{"compound": "reaction of adsorbed Zn(C2H5) with adsorbed H to form adsorbed Zn and adsorbed C2H6 on Ru(0001)", "method": "optB88-vdW//rev-vdW-DF2", "remark": "this method puts whole depositions too far uphill", "surface reaction energy ΔE, each adsorbate in its own cell [eV]": -0.17}
{"compound": "non-crystalline HfO2 with 6.7 surface OH groups per square nanometer", "system": "reaction O-H* + Hf(OtBu)4 → O-Hf(OtBu)3* + tBuOH (Hf(OtBu)4 = tetrakis(tert-butoxo)hafnium) at a full inhibitor layer of aniline (bound by aniline + OH* → C6H6N* + H2O; 4.2 per nm²), less one molecule per cell,, 1.19 nm² surface unit cell", "method": "ωB97M-V//r2SCAN+rVV10", "remark": "not checked against measurements; a surface atom is drawn up, over an unknown barrier; one patch of a glass that a learned potential made", "reaction energy from the separated reactants to the adsorbed products [eV]": -0.13, "ΔE_rxn (separated reactants → separated products) [eV]": 0.67}
{"compound": "decomposition of NH3* to NH2* + H* over Rh(111) in the presence of coadsorbed cyclopentadienyl (Cp) at 1.3 nm⁻²", "system": "1.57 nm² surface supercell", "method": "rev-vdW-DF2", "remark": "not checked against measurements", "surface reaction energy ΔE, each adsorbate in its own cell [eV]": 0.05}
{"compound": "the reaction NH3* + O* → NH2* + OH* on Ni/Si-terminated NiSi(111)", "method": "rev-vdW-DF2", "remark": "not checked against measurements", "surface reaction energy ΔE, each adsorbate in its own cell [eV]": 0.03}
{"compound": "amorphous Al2O3 with 7.2 OH per nm²", "system": "reaction OctSH → C8H17S* + H* (by S-H scission; OctSH = 1-octanethiol), 2.22 nm² cell", "method": "optB88-vdW//r2SCAN+rVV10", "remark": "not checked against measurements; one patch of a glass that a learned potential made; the slab has a lower form", "reaction energy from the separated reactants to the adsorbed products [eV]": -0.89}
{"compound": "TiN(111), with a full layer of O in the places of the next N, and H on one O in three, carrying the product of Mo(CO)6 → Mo(CO)5* + CO", "system": "reaction Mo(CO)5* + H2 → MoH(CO)5* + H* (with that H on an atom that held the fragment), 0.93 nm² surface unit cell", "method": "rev-vdW-DF2//r2SCAN+rVV10", "remark": "not checked against measurements; other bonds change too; the precursor's own reaction is doubtful", "reaction energy from the separated reactants to the adsorbed products [eV]": 0.49}
{"compound": "the reaction CCCCC* → CCCC* + C* on Ir(111)", "method": "rev-vdW-DF2", "remark": "not checked against measurements", "surface reaction energy ΔE, each adsorbate in its own cell [eV]": -0.15}
{"compound": "organosilicate glass (SiCOH) with 25% of the bridging O atoms replaced by CH2 (Si32C16O48H32 supercell)", "system": "reaction Si-C + H2 → Si-H + H-C of one molecule with one Si-C bond, lowest among the bonds of this kind examined", "method": "r2SCAN on r2SCAN+rVV10 geometries", "remark": "the same calculation in r2SCAN+rVV10 missed its lab check on reaction energies; the glass is a bond-switching model", "reaction energy ΔE referenced to the isolated molecule and the bare glass, negative if favorable [eV]": -0.08}
{"compound": "AlH3(N(CH3)3)* → AlH3* + N(CH3)3* on Al/Ni-terminated NiAl(110)", "method": "r2SCAN+rVV10//rev-vdW-DF2", "remark": "this method puts whole depositions too far uphill", "surface reaction energy ΔE, each adsorbate in its own cell [eV]": 0.30}
{"compound": "reaction Ta(N(CH3)2)3N* + H* → Ta(N(CH3)2)2N* + HN(CH3)2* on N-terminated ε-TaN(10-11)", "method": "rev-vdW-DF2", "remark": "this method puts whole depositions too far uphill", "surface reaction energy ΔE, each adsorbate in its own cell [eV]": -0.16}
{"compound": "the reaction CCHO* + O* → CCO* + OH* on Mo(111)", "method": "r2SCAN+rVV10//rev-vdW-DF2", "remark": "not checked against measurements", "surface reaction energy ΔE, each adsorbate in its own cell [eV]": 0.29}
{"compound": "reaction TiCl4* + SiCl3* → TiCl3* + SiCl4* on Si-terminated TiSi(210) (axes b < c < a)", "method": "optB88-vdW//rev-vdW-DF2", "remark": "this method puts whole depositions too far uphill", "surface reaction energy ΔE, each adsorbate in its own cell [eV]": 1.57}